At the DFT (r2SCAN) level, Mg6Ir (Cmcm) shows a plasma frequency of 4.54 eV, a root-mean-square Fermi velocity of 6.01 ×10⁵ m/s, a resistivity–mean free path product (ρλ) of 15.5 ×10⁻¹⁶ Ω m², a minimum plasma frequency of 3.69 eV, a largest principal plasma frequency of 5.41 eV and an electrical resistivity times electron mean free path (ρ·λ) for transport along the best axis of 11.8 ×10⁻¹⁶ Ω m².
According to DFT (r2SCAN), rhombohedral Ni1 Ru3 Y2 (R-3m) has a plasma frequency of 3.45 eV, a root-mean-square Fermi velocity of 4.08 ×10⁵ m/s, a resistivity–mean free path product (ρλ) of 18.8 ×10⁻¹⁶ Ω m², a minimum plasma frequency of 1.54 eV, a largest principal plasma frequency of 4.08 eV and an electrical resistivity times electron mean free path (ρ·λ) for transport along the best axis of 13.6 ×10⁻¹⁶ Ω m².
According to DFT (r2SCAN), YNi2Si (Pnma) has a plasma frequency of 2.37 eV, a root-mean-square Fermi velocity of 2.59 ×10⁵ m/s, a resistivity–mean free path product (ρλ) of 25.2 ×10⁻¹⁶ Ω m², a minimum plasma frequency of 1.68 eV, a largest principal plasma frequency of 3.13 eV and an electrical resistivity times electron mean free path (ρ·λ) for transport along the best axis of 14.9 ×10⁻¹⁶ Ω m².
According to DFT (r2SCAN), orthorhombic Al1 Cr1 O8 Pt2 (Immm) has a plasma frequency of 1.77 eV, a root-mean-square Fermi velocity of 1.96 ×10⁵ m/s, a resistivity–mean free path product (ρλ) of 32.9 ×10⁻¹⁶ Ω m², a minimum plasma frequency of 1.60 eV, a largest principal plasma frequency of 1.98 eV and an electrical resistivity times electron mean free path (ρ·λ) for transport along the best axis of 26.0 ×10⁻¹⁶ Ω m².
According to DFT (r2SCAN), La8Co2Rh3 (C2/m) has a plasma frequency of 2.40 eV, a root-mean-square Fermi velocity of 3.57 ×10⁵ m/s, a resistivity–mean free path product (ρλ) of 32.3 ×10⁻¹⁶ Ω m², a minimum plasma frequency of 2.01 eV, a largest principal plasma frequency of 2.65 eV and an electrical resistivity times electron mean free path (ρ·λ) for transport along the best axis of 26.2 ×10⁻¹⁶ Ω m².
According to DFT (r2SCAN), tetragonal Al1 V1 Zr1 (P4mm) has a plasma frequency of 2.75 eV, a root-mean-square Fermi velocity of 2.93 ×10⁵ m/s, a resistivity–mean free path product (ρλ) of 20.5 ×10⁻¹⁶ Ω m², a minimum plasma frequency of 1.63 eV, a largest principal plasma frequency of 3.16 eV and an electrical resistivity times electron mean free path (ρ·λ) for transport along the best axis of 16.0 ×10⁻¹⁶ Ω m².
At the DFT (r2SCAN) level, orthorhombic Al2 Ca3 Cu9 (Immm) shows a plasma frequency of 4.79 eV, a root-mean-square Fermi velocity of 5.98 ×10⁵ m/s, a resistivity–mean free path product (ρλ) of 13.9 ×10⁻¹⁶ Ω m², a minimum plasma frequency of 2.76 eV, a largest principal plasma frequency of 5.80 eV and an electrical resistivity times electron mean free path (ρ·λ) for transport along the best axis of 9.70 ×10⁻¹⁶ Ω m².
According to DFT (r2SCAN), Ag4BiP10 (R3m) has a plasma frequency of 2.16 eV, a root-mean-square Fermi velocity of 4.72 ×10⁵ m/s, a resistivity–mean free path product (ρλ) of 51.9 ×10⁻¹⁶ Ω m², a minimum plasma frequency of 1.49 eV, a largest principal plasma frequency of 2.42 eV and an electrical resistivity times electron mean free path (ρ·λ) for transport along the best axis of 42.1 ×10⁻¹⁶ Ω m².
At the DFT (r2SCAN) level, Cs2Tl3Sb (C2/c) shows a plasma frequency of 2.13 eV, a root-mean-square Fermi velocity of 4.45 ×10⁵ m/s, a resistivity–mean free path product (ρλ) of 55.6 ×10⁻¹⁶ Ω m², a minimum plasma frequency of 0.46 eV, a largest principal plasma frequency of 3.56 eV and an electrical resistivity times electron mean free path (ρ·λ) for transport along the best axis of 21.0 ×10⁻¹⁶ Ω m².
According to DFT (r2SCAN), orthorhombic Hf4 Ni1 Ru3 (Pmmm) has a plasma frequency of 3.30 eV, a root-mean-square Fermi velocity of 4.73 ×10⁵ m/s, a resistivity–mean free path product (ρλ) of 23.5 ×10⁻¹⁶ Ω m², a minimum plasma frequency of 2.56 eV, a largest principal plasma frequency of 3.78 eV and an electrical resistivity times electron mean free path (ρ·λ) for transport along the best axis of 18.6 ×10⁻¹⁶ Ω m².
At the DFT (r2SCAN) level, orthorhombic Bi1 C1 Ga1 Sc4 (Cmcm) shows a plasma frequency of 1.03 eV, a root-mean-square Fermi velocity of 3.09 ×10⁵ m/s, a resistivity–mean free path product (ρλ) of 154 ×10⁻¹⁶ Ω m², a minimum plasma frequency of 0.79 eV, a largest principal plasma frequency of 1.37 eV and an electrical resistivity times electron mean free path (ρ·λ) for transport along the best axis of 99.4 ×10⁻¹⁶ Ω m².
According to DFT (r2SCAN), tetragonal Co4 Fe3 Ga1 (P4/mmm) has a plasma frequency of 5.66 eV, a root-mean-square Fermi velocity of 9.09 ×10⁵ m/s, a resistivity–mean free path product (ρλ) of 14.7 ×10⁻¹⁶ Ω m², a minimum plasma frequency of 5.54 eV, a largest principal plasma frequency of 5.90 eV and an electrical resistivity times electron mean free path (ρ·λ) for transport along the best axis of 14.5 ×10⁻¹⁶ Ω m².
At the DFT (r2SCAN) level, tetragonal Au3 Be1 Sr1 (P4/nmm) shows a plasma frequency of 5.48 eV, a root-mean-square Fermi velocity of 8.57 ×10⁵ m/s, a resistivity–mean free path product (ρλ) of 15.0 ×10⁻¹⁶ Ω m², a minimum plasma frequency of 4.84 eV, a largest principal plasma frequency of 5.78 eV and an electrical resistivity times electron mean free path (ρ·λ) for transport along the best axis of 13.7 ×10⁻¹⁶ Ω m².
According to DFT (r2SCAN), monoclinic Al2 Ga5 V5 (C2/m) has a plasma frequency of 1.70 eV, a root-mean-square Fermi velocity of 2.03 ×10⁵ m/s, a resistivity–mean free path product (ρλ) of 38.2 ×10⁻¹⁶ Ω m², a minimum plasma frequency of 1.50 eV, a largest principal plasma frequency of 2.00 eV and an electrical resistivity times electron mean free path (ρ·λ) for transport along the best axis of 29.1 ×10⁻¹⁶ Ω m².
According to DFT (r2SCAN), monoclinic Co1 La2 Si1 (P21/m) has a plasma frequency of 1.59 eV, a root-mean-square Fermi velocity of 1.78 ×10⁵ m/s, a resistivity–mean free path product (ρλ) of 38.4 ×10⁻¹⁶ Ω m², a minimum plasma frequency of 0.98 eV, a largest principal plasma frequency of 2.15 eV and an electrical resistivity times electron mean free path (ρ·λ) for transport along the best axis of 21.9 ×10⁻¹⁶ Ω m².
According to DFT (r2SCAN), cubic N1 Pt2 Zr4 (Fd-3m) has a plasma frequency of 1.03 eV, a root-mean-square Fermi velocity of 2.10 ×10⁵ m/s and a resistivity–mean free path product (ρλ) of 103 ×10⁻¹⁶ Ω m².